H interstitial in amorphous In-Hf-O (In:Hf = 5:1), structure 4, 155 atoms per cell
functional: HSE06 (relaxed in HSE06)
remark: a learned potential made the glass; the activation energy is too high, to judge by measurements on In-Ga-Zn oxides
long-range diffusion barrier relative to the most stable site, q = +1: 1.39 eV

interstitial H in amorphous In-Al-Zn oxide (In:Al:Zn = 3:1:2), mean over samples
functional: DFT-r2SCAN
remark: a learned potential made the glass; the activation energy is too high, to judge by measurements on In-Ga-Zn oxides
long-range diffusion barrier relative to the most stable site, q = +1: 1.33 eV

H interstitial in amorphous In-Ti-O (In:Ti = 5:1), structure 1, 155 atoms per cell
functional: HISS
remark: a learned potential made the glass; the activation energy is too high, to judge by measurements on In-Ga-Zn oxides; the highest saddle's energy is only estimated
long-range diffusion barrier relative to the most stable site, q = +1: 1.67 eV